Simulation summary

DFT-LDA gives a bismuth dopant on a tellurium site (Bi_{Te}) (site 2 of 4) in MoSTe in Pm, monoclinic (12.5% Bi substitution) a density of states within about 0.4 eV of the Fermi level of 0.417 states/eV per atom.
optB86b-vdW gives NbP in I41md, tetragonal a calculated gap between filled and empty levels of 0.060 eV.